Calculated properties

Experiment gives ZrO2 (monoclinic, P21/c) a mean surface energy of 1.9 J/m² (surface enthalpy, derived from calorimetric data). Calculations on the (001) surface of baddeleyite (zirconia) (film 10.6 angstroms in thickness) with CHGNet 0.3.0 (machine-learned potential) yield a surface energy per unit area of 0.99 J m⁻². With LDA, we obtain for rhombohedral Sc2YInO6 (R3) a formation energy of -3.42 eV/atom. Calculations on the hexagonal Ni4InSb(11-20) surface (P-6m2) (film 8.6 angstroms in thickness) with PBE yield a density of states within about 0.2 eV of the Fermi energy of 0.799 states/eV per atom. With HSE06, we obtain for the point defect V_In^{×} in hexagonal InGa2N3 (P6_3mc) (calculated in a cell of 36 atoms) a total spin moment per cell of 3 Bohr magnetons and a largest on-site spin moment of 0.529 Bohr magnetons.